Simulation summary

When the etch step (*O)SiCl3 + HCl(g) → *OH + SiCl4(g) (HCl breaking the last Si-O back bond; once the site has reacted with 2 HCl) on hydroxylated α-cristobalite SiO₂(101) (4.9 OH/nm², single silanols) (1.63 nm² supercell) is calculated with rev-vdW-DF2//r²SCAN+rVV10 (remark: not checked against measurements), the adsorption energy before reaction (negative if bound) is -0.48 eV, the reaction energy (from the separated reactants to the separated products) is 0.40 eV, the reaction energy (from the separated reactants to the adsorbed products, before desorption) is 0.06 eV and the desorption energy of the gaseous product is 0.35 eV.